DFT results

Crystal	Space group	Theory	Lowest Γ-point phonon frequency excluding acoustic modes (imaginary reported as negative) [cm^-1]
orthorhombic Sn₂CoY	Cmcm	MACE-MPA-0 (machine-learned potential)	62.46